- (CH₃)₃CNH₂ adsorbed on the Ir(111) surface with 1.9 preadsorbed Cp ligands per nm², supercell area of 1.61 nm²: r2SCAN+rVV10//rev-vdW-DF2 (remark: the same calculation in rev-vdW-DF2 missed its lab check on clean surfaces; the layer has a lower arrangement that the search missed; the clean surface's cell may differ in width) ΔΔE_ads vs. clean surface (positive = weaker binding) 0.27 eV
- homogeneous gas reaction WOF₄ + H₂S → W(OH)(SH)F₄ (addition route): ωB97X-D3(BJ) Δ_rS(298 K, 1 bar) -138.3 J/(mol K), zero-point energy correction to the reaction enthalpy 11.6 kJ mol⁻¹
- one rhodium atom incorporated on the silicon sublattice of NiSi at 5.0 Å below the Ni/Si-terminated (010) face, b < a < c setting: RPBE on rescaled rev-vdW-DF2 geometries (remark: the same calculation in rev-vdW-DF2 missed its lab check on pure metals) substitutional formation energy E_form (Rh supplied by solid rhodium, Si removed to solid silicon) 1.75 eV
- Pd at the Cu(001)/TiN(001) coincidence interface, area per solute 0.83 nm², supercell with 13:9 surface cells, rotation angle 33.7°, in-plane strains in TiN of 1.5% and 1.5%: PBEsol (remark: the same calculation in r2SCAN missed its lab check; an idealized interface, with no sites tried inside the TiN) Rice-Wang change in work of separation per solute atom, solute on the TiN fracture surface (negative if embrittling) 2.33 eV